First-principles data

- TlInCl2 (P213), (210) surface: r²SCAN specific surface energy 0.2 J m-2